compound  symmetry  case  functional  remark  result  experiment
Ga2AlN2Sb  P3m1  -  MACE-MPA-0 (machine-learned potential)  -  mean atomic volume 16.6 A^3/atom  -
ordered MoSSe0.5Te0.5  P3m1  +1% biaxial strain in the (0001) plane, other dimensions held  LDA  -  softest optical mode frequency at q = 0 (negative if unstable) 27.57 cm-1  -
SnCdGe2N4  Cm  -  HSE06  -  theoretical E_gap 0.72 eV  -
Ti2CdPb  Imma  -  PET-OMAD-S (machine-learned potential)  -  B0 95 GPa  -
ordered In0.5Ga0.5Sb  P3m1  -1.5% uniaxial strain along [0001]  HSE06  doubtful: the k-points may have missed a band edge, or a crossing of bands  theoretical E_gap 0.19 eV  unstrained In0.5Ga0.5Sb (alloy, F-43m): band gap 0.34 eV
Sc3LaB  Pm-3m  -  PBE  -  N(E) within ~0.2 eV of EF 1.386 states/eV per atom  -
SnC3  P-4m2  -  rev-vdW-DF2  -  theoretical lowest direct bandgap 0.599 eV  -
Bi  P4/nmm  -  PBEsol  -  N(E) within ~0.4 eV of EF 0.570 states/eV per atom  -
Li2Fe3TeO8  P63mc  at 4.5 GPa  PBE  -  mean atomic volume 10.4 A^3/atom  -
Ba2HfZrO6  P4/mmm  -2.4% biaxial strain in the (110) plane  PBEsol  doubtful  static dielectric constant κ 55.9  -
ordered CGe0.5Si2.5  Cmm2  -  PBEsol  -  N(E) within ~0.2 eV of EF 0.085 states/eV per atom  -
FeCoNi2  Pmmm  -  revPBE  -  N(E) within ~0.2 eV of EF 0.805 states/eV per atom; mean magnitude of the group velocity on the Fermi surface 3.092 10⁵ m/s; spin polarization near the Fermi level -61.97 %; highest spin magnetic moment among all atomic sites 2.675 μ_B  -
Hg6S4SeTe  P3m1  -  PBEsol  -  B0 54 GPa  -
PbTiO2S  P4/mmm  -  PBE  doubtful: the gap is so narrow that the bands may be inverted  electron effective mass m* 0.60 m₀  -
ZrCo6Ge6  P6/mmm  +1.6% biaxial strain in the (11-20) plane, other dimensions held  LDA  -  average nearest-neighbour interatomic distance 2.437 Å; shortest bond length from Co to its first coordination sphere 2.406 Å; largest Co–ligand distance in the first coordination shell 2.598 Å  -
ordered Hf0.6Zr0.4O2  R-3m  +1.5% biaxial strain in the (10-10) plane  PET-OMat-S (machine-learned potential)  -  mean atomic volume 11.1 A^3/atom  -
Zn2SSe  P3m1  -1.5% biaxial strain in the (0001) plane  PBEsol  -  electron effective mass m* 0.13 m₀  -
AgCuAl2  P4mm  +1.5% uniaxial strain along [100]  PBEsol  -  mean atomic volume 14.9 A^3/atom  -
RuSi2  Fm-3m  on the lattice of CoSi2  PBEsol  -  softest optical mode frequency at q = 0 (negative if unstable) 391.5 cm-1  -
CoAl2  Fddd  -  PET-OMat-S (machine-learned potential)  -  heat of formation -0.42 eV per atom  -
FeB-type YPt  -  +2.4% uniaxial strain along [001]  PBEsol  -  N(E) within ~0.2 eV of EF 0.605 states/eV per atom; strain energy per atom 3.554 meV per atom; axial stress under uniaxial loading (tensile positive) 2.247 GPa  -
PdNi3Al4  P4/mmm  -  PBEsol  -  N(E) within ~0.2 eV of EF 0.385 states/eV per atom  -
TiSn2Si3O12  P2  +2% biaxial strain in the (100) plane  PBEsol  -  cell length a 5.700 Å; unit cell dimension b 5.210 Å; lattice parameter c 9.460 Å; density 3.321 g/cc; average nearest-neighbour interatomic distance 1.692 Å; shortest bond length from Ti to its first coordination sphere 1.798 Å  -
TiWO5  Pmn21  +2% uniaxial strain along [010]  PBE  -  largest O–ligand distance in the first coordination shell 2.007 Å; mean lateral strain ε_lat -0.329 %  -